Calculated properties

1. Re–Os pair (neutral atoms, isolated), lowest electronic state found, relative to the separated-atom limit: scalar-relativistic Hartree-Fock (remark: not checked against measurements; lacks spin-orbit coupling, which matters here) pair potential V(r) at r = 1.8 Å 7.064 eV, pair potential V(r) at r = 2 Å 3.584 eV
2. isolated neutral Lu–Lu atom pair, lowest electronic state found, relative to the separated-atom limit: scalar-relativistic ωB97M-V (remark: not checked against measurements) pair potential V(r) at r = 1.5 Å 27.37 eV, pair potential V(r) at r = 1.6 Å 18.41 eV, pair potential V(r) at r = 1.8 Å 8.371 eV, pair potential V(r) at r = 2 Å 3.836 eV, pair potential V(r) at r = 2.2 Å 1.586 eV, pair potential V(r) at r = 2.4 Å 0.501 eV